barium calcium germanide BaCa3Ge2 (Pmc2_1, orthorhombic) / PET-OMAD-S (machine-learned potential) / energy of formation -0.61 eV per atom
TiVAl2 (P4/mmm), (110) surface, 7.7 Å film / HSE06 / work function 4.18 eV